First-principles data

1. BaSrZr2O6 (Imm2): SevenNet-l3i5 (machine-learned potential) formation energy -3.23 eV/atom